First-principles data

scalar-relativistic CCSD(T) predicts that the Ag–In pair (neutral atoms, isolated) (lowest-lying state found, measured from the free-atom dissociation limit) (remark: not checked against measurements) has a pair interaction energy at an interatomic distance of 0.9 Å of 406.0 eV, a pair interaction energy at an interatomic distance of 1 Å of 262.4 eV, a pair interaction energy at an interatomic distance of 1.1 Å of 172.1 eV, a pair interaction energy at an interatomic distance of 1.2 Å of 113.3 eV, a pair interaction energy at an interatomic distance of 1.3 Å of 73.54 eV and a pair interaction energy at an interatomic distance of 1.4 Å of 47.18 eV. scalar-relativistic MP2 predicts that the Sr–Ta pair (neutral atoms, isolated) (lowest-lying state found, measured from the free-atom dissociation limit) (remark: not checked against measurements; lacks spin-orbit coupling, which matters here) has a pair interaction energy at an interatomic distance of 1.1 Å of 142.9 eV, a pair interaction energy at an interatomic distance of 1.2 Å of 93.08 eV, a pair interaction energy at an interatomic distance of 1.3 Å of 61.03 eV, a pair interaction energy at an interatomic distance of 1.4 Å of 40.30 eV, a pair interaction energy at an interatomic distance of 1.5 Å of 26.41 eV and a pair interaction energy at an interatomic distance of 1.6 Å of 17.25 eV. scalar-relativistic MP2 gives the Li–Zr pair (neutral atoms, isolated) (lowest-lying state found, measured from the free-atom dissociation limit) (remark: not checked against measurements) a pair interaction energy at an interatomic distance of 0.1 Å of 8292.9 eV, a pair interaction energy at an interatomic distance of 0.125 Å of 5735.9 eV, a pair interaction energy at an interatomic distance of 0.15 Å of 4149.5 eV, a pair interaction energy at an interatomic distance of 0.2 Å of 2406.0 eV, a pair interaction energy at an interatomic distance of 0.25 Å of 1553.6 eV and a pair interaction energy at an interatomic distance of 0.3 Å of 1076.4 eV. scalar-relativistic Hartree-Fock predicts that the Be–Ca pair (neutral atoms, isolated) (lowest-lying state found, measured from the free-atom dissociation limit) (remark: not checked against measurements) has a pair interaction energy at an interatomic distance of 0.3 Å of 859.1 eV, a pair interaction energy at an interatomic distance of 0.35 Å of 598.7 eV, a pair interaction energy at an interatomic distance of 0.4 Å of 431.4 eV, a pair interaction energy at an interatomic distance of 0.45 Å of 321.5 eV, a pair interaction energy at an interatomic distance of 0.5 Å of 247.4 eV and a pair interaction energy at an interatomic distance of 0.6 Å of 157.2 eV. scalar-relativistic r²SCAN predicts that an isolated pair of neutral Mn and Pt atoms (lowest electronic state found, relative to the separate atoms) (remark: not checked against measurements) has a pair interaction energy at an interatomic distance of 0.3 Å of 10698.3 eV, a pair interaction energy at an interatomic distance of 0.35 Å of 7097.7 eV, a pair interaction energy at an interatomic distance of 0.4 Å of 4813.2 eV, a pair interaction energy at an interatomic distance of 0.45 Å of 3370.2 eV, a pair interaction energy at an interatomic distance of 0.5 Å of 2426.9 eV and a pair interaction energy at an interatomic distance of 0.6 Å of 1318.4 eV. scalar-relativistic CCSD(T) gives an isolated pair of neutral Co and Se atoms (lowest electronic state found, relative to the separate atoms) (remark: not checked against measurements) a pair interaction energy at an interatomic distance of 1.4 Å of 12.68 eV, a pair interaction energy at an interatomic distance of 1.5 Å of 6.494 eV and a pair interaction energy at an interatomic distance of 1.6 Å of 2.542 eV. scalar-relativistic PBE0 predicts that an isolated pair of neutral Fe and Cd atoms (lowest electronic state found, relative to the separate atoms) (remark: not checked against measurements) has a pair interaction energy at an interatomic distance of 1.3 Å of 41.94 eV, a pair interaction energy at an interatomic distance of 1.4 Å of 28.30 eV, a pair interaction energy at an interatomic distance of 1.5 Å of 18.77 eV, a pair interaction energy at an interatomic distance of 1.6 Å of 12.48 eV, a pair interaction energy at an interatomic distance of 1.8 Å of 5.326 eV and a pair interaction energy at an interatomic distance of 2 Å of 2.132 eV. scalar-relativistic Hartree-Fock gives an isolated pair of neutral Na and Cu atoms (lowest electronic state found, relative to the separate atoms) (remark: not checked against measurements) a pair interaction energy at an interatomic distance of 1.6 Å of 4.246 eV, a pair interaction energy at an interatomic distance of 1.8 Å of 2.084 eV, a pair interaction energy at an interatomic distance of 2 Å of 0.967 eV and a pair interaction energy at an interatomic distance of 2.2 Å of 0.373 eV. scalar-relativistic ωB97M-V gives an isolated pair of neutral Ar and W atoms (lowest electronic state found, relative to the separate atoms) (remark: not checked against measurements; lacks spin-orbit coupling, which matters here) a pair interaction energy at an interatomic distance of 1.6 Å of 12.61 eV, a pair interaction energy at an interatomic distance of 1.8 Å of 5.551 eV, a pair interaction energy at an interatomic distance of 2 Å of 2.476 eV, a pair interaction energy at an interatomic distance of 2.2 Å of 1.208 eV, a pair interaction energy at an interatomic distance of 2.4 Å of 0.704 eV and a pair interaction energy at an interatomic distance of 2.6 Å of 0.453 eV. scalar-relativistic Hartree-Fock gives the K–Tl pair (neutral atoms, isolated) (lowest-lying state found, measured from the free-atom dissociation limit) (remark: not checked against measurements; lacks spin-orbit coupling, which matters here) a pair interaction energy at an interatomic distance of 1.6 Å of 21.78 eV, a pair interaction energy at an interatomic distance of 1.8 Å of 11.60 eV, a pair interaction energy at an interatomic distance of 2 Å of 6.313 eV, a pair interaction energy at an interatomic distance of 2.2 Å of 3.466 eV, a pair interaction energy at an interatomic distance of 2.4 Å of 1.909 eV and a pair interaction energy at an interatomic distance of 2.6 Å of 1.072 eV. scalar-relativistic MP2 gives the Cr–Bi pair (neutral atoms, isolated) (lowest-lying state found, measured from the free-atom dissociation limit) (remark: not checked against measurements; lacks spin-orbit coupling, which matters here; less sure, as one determinant describes the pair poorly) a pair interaction energy at an interatomic distance of 1.2 Å of 89.12 eV. scalar-relativistic ωB97M-V predicts that the N–Kr pair (neutral atoms, isolated) (lowest-lying state found, measured from the free-atom dissociation limit) (remark: not checked against measurements) has a pair interaction energy at an interatomic distance of 0.125 Å of 11778.9 eV, a pair interaction energy at an interatomic distance of 0.15 Å of 8482.5 eV, a pair interaction energy at an interatomic distance of 0.2 Å of 4896.2 eV, a pair interaction energy at an interatomic distance of 0.25 Å of 3158.6 eV, a pair interaction energy at an interatomic distance of 0.3 Å of 2132.2 eV and a pair interaction energy at an interatomic distance of 0.35 Å of 1461.2 eV. scalar-relativistic MP2 predicts that the Na–Cd pair (neutral atoms, isolated) (lowest-lying state found, measured from the free-atom dissociation limit) (remark: not checked against measurements) has a pair interaction energy at an interatomic distance of 0.5 Å of 1035.3 eV, a pair interaction energy at an interatomic distance of 0.6 Å of 587.7 eV, a pair interaction energy at an interatomic distance of 0.7 Å of 354.7 eV, a pair interaction energy at an interatomic distance of 0.8 Å of 225.2 eV, a pair interaction energy at an interatomic distance of 0.9 Å of 147.8 eV and a pair interaction energy at an interatomic distance of 1 Å of 96.42 eV. scalar-relativistic CCSD(T) predicts that an isolated pair of neutral Ru and Os atoms (lowest electronic state found, relative to the separate atoms) (remark: not checked against measurements; lacks spin-orbit coupling, which matters here) has a pair interaction energy at an interatomic distance of 1.8 Å of -0.979 eV and a pair interaction energy at an interatomic distance of 2 Å of -2.512 eV. scalar-relativistic r²SCAN gives the Co–Lu pair (neutral atoms, isolated) (lowest-lying state found, measured from the free-atom dissociation limit) (remark: not checked against measurements) a pair interaction energy at an interatomic distance of 0.3 Å of 10472.9 eV, a pair interaction energy at an interatomic distance of 0.35 Å of 6931.3 eV, a pair interaction energy at an interatomic distance of 0.4 Å of 4666.8 eV, a pair interaction energy at an interatomic distance of 0.45 Å of 3228.6 eV, a pair interaction energy at an interatomic distance of 0.5 Å of 2297.5 eV and a pair interaction energy at an interatomic distance of 0.6 Å of 1227.5 eV. scalar-relativistic r²SCAN gives an isolated pair of neutral P and Kr atoms (lowest electronic state found, relative to the separate atoms) (remark: not checked against measurements) a pair interaction energy at an interatomic distance of 0.5 Å of 1105.3 eV, a pair interaction energy at an interatomic distance of 0.6 Å of 621.2 eV, a pair interaction energy at an interatomic distance of 0.7 Å of 375.3 eV, a pair interaction energy at an interatomic distance of 0.8 Å of 243.5 eV, a pair interaction energy at an interatomic distance of 0.9 Å of 165.4 eV and a pair interaction energy at an interatomic distance of 1 Å of 113.3 eV.